Calculated properties

Al4AgCo3 [P4/mmm, #123], P = 3 GPa by r2SCAN meta-GGA -> change in volume -1.852 %
NbHf4N4 [I4/m, #87], P = 5 GPa by r2SCAN meta-GGA -> change in volume -1.840 %
Sn4AgAu2 [R-3m, #166], P = 1.5 GPa by r2SCAN meta-GGA -> change in volume -1.888 %
CdPbSe2 [P3m1, #156], P = 8 GPa by HSE06 hybrid DFT -> change in volume -14.95 %
SnAl2MgO6 [P-3m1, #164], P = 3 GPa by HSE06+D3 -> change in volume -4.428 %
AgNiCo3Nb [R3m, #160], P = 4 GPa by r2SCAN meta-GGA -> change in volume -1.987 %
Cu3Se2 [R32, #155], P = 4 GPa by r2SCAN meta-GGA -> change in volume -4.511 %
GaNi2Pt [I-4m2, #119], P = 2.5 GPa by r2SCAN meta-GGA -> change in volume -1.129 %